First-principles data

Formula  Case  Functional  Remark  Result
α-quartz SiO2(0001) with 9.7 × 10¹⁴ F atoms/cm²  etch step (*O)2SiF2 + HF(g) + NH3(g) → (*O)SiF3 + *OH + NH3(g) (HF breaking the Si-O back bond, with NH3 as the proton's relay), computational cell spanning 1.44 nm² in the surface plane  r²SCAN+rVV10  not checked against measurements  reaction energy (from the separated reactants to the separated products) -0.11 eV; reaction energy (from the separated reactants to the separated products, at the best site found) -0.44 eV; reaction energy (from the separated reactants to the adsorbed products, before desorption) -0.89 eV
HCOOH* → HCOO* + H* on EtCp-precovered Ir(211) (1.6 EtCp/nm²)  1.82 nm² of surface per periodic cell  optB88-vdW//rev-vdW-DF2  not checked against measurements  reaction energy (each species adsorbed separately) -1.20 eV